Computed values

With optB88-vdW on rev-vdW-DF2 geometries, we obtain for an ordered monolayer of the phosphonic acid C12H27O3P (R-PO(OH)2 → RPO3H* + H*, R = dodecyl, H* on a surface anion) on HfO₂(001) (monoclinic, clean surface) (3.79 molecules/nm², 1 per cell) (remark: this kind of calculation missed its lab check; such changes were mostly too negative; includes a rearrangement of the surface) a Φ_coated − Φ_uncoated (step in E_vac at zero band bending) of -1.56 eV. With optB88-vdW on rev-vdW-DF2 geometries, we obtain for an ordered monolayer of the thiol C2H6S (R-SH → RS* + ½ H2, R = ethyl) on bare Mo(110) surface (4.77 molecules/nm², 1 per cell) (remark: this kind of calculation missed its lab check; such changes were mostly too negative; noisy by about 0.05 eV) a work function shift relative to the uncoated surface of -2.04 eV. With BEEF-vdW on rev-vdW-DF2 geometries, we obtain for an ordered monolayer of the phosphonic acid C8H19O3P (R-PO(OH)2 → RPO3H* + H*, R = octyl, H* on a surface anion) on pristine (0001) face of the α polymorph of Al₂O₃ (3.41 molecules/nm², 2 per cell) (remark: this kind of calculation missed its lab check; such changes were mostly too negative; protons moved, so the layer isn't quite the equation's product; includes a rearrangement of the surface) a Φ_coated − Φ_uncoated (step in E_vac at zero band bending) of 0.41 eV. With r2SCAN+rVV10 on rev-vdW-DF2 geometries, we obtain for an ordered monolayer of the phosphonic acid C11H25O3P (R-PO(OH)2 → RPO3H* + H*, R = undecyl, H* on a surface anion) on clean (101) facet of anatase-phase TiO₂ (3.45 molecules/nm², 2 per cell) (remark: this kind of calculation missed its lab check; such changes were mostly too negative) a Φ_coated − Φ_uncoated (step in E_vac at zero band bending) of -1.31 eV. Calculations on an ordered monolayer of the carboxylic acid C7HF5O2 (R-COOH → RCOO* + ½ H2, R = pentafluorophenyl) on bare Cu(111) surface (3.64 molecules/nm², 2 per cell) with r2SCAN+rVV10 on rev-vdW-DF2 geometries (remark: this kind of calculation missed its lab check; such changes were mostly too negative) yield a work function shift relative to the uncoated surface of 0.16 eV. Calculations on an ordered monolayer of the sulfonic acid C8H18O3S (R-SO3H → RSO3* + ½ H2, R = octyl) on bare Co(0001) (4.76 molecules per nm², 1 per cell) with r2SCAN+rVV10 on rev-vdW-DF2 geometries (remark: this kind of calculation missed its lab check; such changes were mostly too negative) yield a work function shift relative to the uncoated surface of -0.80 eV. Calculations on an ordered monolayer of the alcohol C4H10O (R-OH → RO* + ½ H2, R = butyl) on bare Ru(0001) surface (4.54 molecules/nm², 2 per cell) with optB88-vdW on rev-vdW-DF2 geometries (remark: this kind of calculation missed its lab check; such changes were mostly too negative; noisy by about 0.05 eV) yield a work function shift relative to the uncoated surface of -1.74 eV. Calculations on an ordered monolayer of the alcohol C8H18O (R-OH → RO* + ½ H2, R = octyl) on bare W(110) (4.04 molecules per nm², 2 per cell) with r2SCAN+rVV10 on rev-vdW-DF2 geometries (remark: this kind of calculation missed its lab check; such changes were mostly too negative) yield a work function shift relative to the uncoated surface of -2.33 eV.